Calculated properties

## additional Cl atom in a-Ti35Si22N43, ensemble average over cells, tunneling effects ignored
r2SCAN + harmonic transition-state theory results
remark: not checked against measurements; a site's energy may be too low, if the glass itself settled; a most stable site has a host atom moved to another place, and a lower one may have been missed; mostly host atoms move at a saddle, so the prefactor is poor; the glass itself settled at a site, which makes this unsure; the chain of hops may not join up in DFT; for H in metallic glasses such barriers are mostly above the measured ones; a learned potential made the glass; may be off by several orders of magnitude
log₁₀ D (D in m²/s) at 25 °C: -73.7
log₁₀ D (D in m²/s) at 100 °C: -60.3
log₁₀ D (D in m²/s) at 400 °C: -36.5

## zirconium disilicide (ZrSi2) in Cmcm, orthorhombic, sulfur interstitial migration, S replacing Si at rest, the Si atom expelled, D along [010] (slowest direction)
RPBE + harmonic transition-state theory on rescaled r2SCAN geometries and vibrations results
remark: not checked against measurements; one saddle of the network is mostly a move of host atoms, with an assumed prefactor; most of the impurity would be trapped at vacancies, so a measured diffusivity would be lower
log10 of the diffusion coefficient in m²/s at 100 °C: -34.8
log10 of the diffusion coefficient in m²/s at 400 °C: -22.3
log10 of the diffusion coefficient in m²/s at 800 °C: -16.6
Arrhenius activation energy Ea of diffusion at 400 °C: 2.07 eV
common logarithm of the diffusion frequency factor D₀ in m²/s at 400 °C: -6.8

## cobalt (Co) in Fm-3m, cubic, bromine interstitial migration, FM, Br replaces a lattice Co atom along the path, pushing it out
r2SCAN + harmonic transition-state theory on rescaled RPBE geometries and vibrations results
remark: not checked against measurements; the small cell strains the interstitial, raising its energy; the small cell strains the saddle, raising its energy; one saddle of the network is mostly a move of host atoms, with an assumed prefactor; this functional tends to overestimate metals' moments; most of the impurity would be trapped at vacancies, so a measured diffusivity would be lower
log10 of the diffusion coefficient in m²/s at 100 °C: -15.8
log10 of the diffusion coefficient in m²/s at 400 °C: -12.0
log10 of the diffusion coefficient in m²/s at 800 °C: -10.2
Arrhenius activation energy Ea of diffusion at 400 °C: 0.63 eV
common logarithm of the diffusion frequency factor D₀ in m²/s at 400 °C: -7.3

## Ta4N5 in I4/m, H migration by the interstitial mechanism, no tunneling, in the fastest direction, nearly isotropic
r2SCAN+rVV10 + harmonic transition-state theory on rescaled r2SCAN geometries and vibrations results
remark: not checked against measurements
log10 of the diffusion coefficient in m²/s at 100 °C: -32.5
log10 of the diffusion coefficient in m²/s at 400 °C: -20.6
log10 of the diffusion coefficient in m²/s at 800 °C: -15.0
Arrhenius activation energy Ea of diffusion at 400 °C: 2.00 eV
common logarithm of the diffusion frequency factor D₀ in m²/s at 400 °C: -5.6

## an extra Cl atom in amorphous Ta50N32O18, mean over cells, no tunneling
RPBE + harmonic transition-state theory on rescaled r2SCAN geometries and vibrations results
remark: not checked against measurements; a cell of the glass isn't fully settled; the settled glass's own saddles weren't calculated, which makes the barrier unsure; a most stable site has a host atom moved to another place, and a lower one may have been missed; an unconverged hop may be higher; leaves out a cell with no converged saddle; for H in metallic glasses such barriers are mostly above the measured ones; a learned potential made the glass; may be off by several orders of magnitude
log₁₀ D (D in m²/s) at 25 °C: -80.1
log₁₀ D (D in m²/s) at 100 °C: -65.4
log₁₀ D (D in m²/s) at 400 °C: -39.4

## ScAl in Pm-3m, cubic, boron interstitial migration
r2SCAN + harmonic transition-state theory results
remark: not checked against measurements; the whole cell distorts at a saddle, so it may depend much on the cell's size
log10 of the diffusion coefficient in m²/s at 100 °C: -16.1
log10 of the diffusion coefficient in m²/s at 400 °C: -11.8
log10 of the diffusion coefficient in m²/s at 800 °C: -9.8
Arrhenius activation energy Ea of diffusion at 400 °C: 0.72 eV
common logarithm of the diffusion frequency factor D₀ in m²/s at 400 °C: -6.4

## Ta4N3 in I4/mmm, H migration by the interstitial mechanism, no tunneling, in the fastest direction, within the (001) plane
r2SCAN + harmonic transition-state theory results
remark: not checked against measurements
log10 of the diffusion coefficient in m²/s at 100 °C: -45.7
log10 of the diffusion coefficient in m²/s at 400 °C: -27.7
log10 of the diffusion coefficient in m²/s at 800 °C: -19.5
Arrhenius activation energy Ea of diffusion at 400 °C: 2.97 eV
common logarithm of the diffusion frequency factor D₀ in m²/s at 400 °C: -5.5

## an extra B atom in amorphous Ti35Si22N43, mean over cells, no tunneling
PBEsol + harmonic transition-state theory on rescaled r2SCAN geometries and vibrations results
remark: not checked against measurements; a most stable site has a host atom moved to another place, and a lower one may have been missed; an unconverged hop may be higher; for H in metallic glasses such barriers are mostly above the measured ones; a learned potential made the glass; may be off by several orders of magnitude
log₁₀ D (D in m²/s) at 25 °C: -40.7
log₁₀ D (D in m²/s) at 100 °C: -33.8
log₁₀ D (D in m²/s) at 400 °C: -21.7

## titanium disilicide (TiSi2) in Fddd, orthorhombic, argon interstitial migration, resting state: Ar_Si + kicked-out Si, ∥ [001] (fastest direction), cell setting a ≤ b ≤ c
r2SCAN + harmonic transition-state theory results
remark: not checked against measurements; the small cell strains the interstitial, raising its energy; the small cell strains the saddle, raising its energy; one saddle of the network is mostly a move of host atoms, with an assumed prefactor; an unconverged hop may be higher; a lower path may have been missed; most of the impurity would be trapped at vacancies, so a measured diffusivity would be lower
log10 of the diffusion coefficient in m²/s at 100 °C: -21.1
log10 of the diffusion coefficient in m²/s at 400 °C: -14.9
log10 of the diffusion coefficient in m²/s at 800 °C: -12.1
Arrhenius activation energy Ea of diffusion at 400 °C: 1.02 eV
common logarithm of the diffusion frequency factor D₀ in m²/s at 400 °C: -7.3

## molybdenum mononitride (MoN) in Pnma, orthorhombic, phosphorus interstitial migration, P replacing N at rest, the N atom expelled, D along [100] (slowest direction)
r2SCAN+rVV10 + harmonic transition-state theory on rescaled r2SCAN geometries and vibrations results
remark: not checked against measurements; the small cell strains the interstitial, raising its energy; the small cell strains the saddle, raising its energy; one saddle of the network is mostly a move of host atoms, with an assumed prefactor; a lower path may have been missed; most of the impurity would be trapped at vacancies, so a measured diffusivity would be lower; reaching this path from the most stable site may cost more
log10 of the diffusion coefficient in m²/s at 100 °C: -59.3
log10 of the diffusion coefficient in m²/s at 400 °C: -35.8
log10 of the diffusion coefficient in m²/s at 800 °C: -24.9
Arrhenius activation energy Ea of diffusion at 400 °C: 3.90 eV
common logarithm of the diffusion frequency factor D₀ in m²/s at 400 °C: -6.6

## an extra Ar atom in amorphous MoN, mean over cells, no tunneling
PBEsol + harmonic transition-state theory on rescaled r2SCAN geometries and vibrations results
remark: not checked against measurements; the glass itself settled at a site, which makes this unsure; a saddle's energy may be too low, if the glass itself settled; a most stable site has a host atom moved to another place, and a lower one may have been missed; leaves out a cell with no converged saddle; for H in metallic glasses such barriers are mostly above the measured ones; a learned potential made the glass; may be off by several orders of magnitude
log₁₀ D (D in m²/s) at 25 °C: -90.4
log₁₀ D (D in m²/s) at 100 °C: -73.8
log₁₀ D (D in m²/s) at 400 °C: -44.5

## tungsten (W) in Pm-3n, cubic, chlorine interstitial migration
PBEsol + harmonic transition-state theory on rescaled r2SCAN geometries and vibrations results
remark: not checked against measurements; most of the impurity would be trapped at vacancies, so a measured diffusivity would be lower
log10 of the diffusion coefficient in m²/s at 100 °C: -20.5
log10 of the diffusion coefficient in m²/s at 400 °C: -14.0
log10 of the diffusion coefficient in m²/s at 800 °C: -10.9
Arrhenius activation energy Ea of diffusion at 400 °C: 1.09 eV
common logarithm of the diffusion frequency factor D₀ in m²/s at 400 °C: -5.8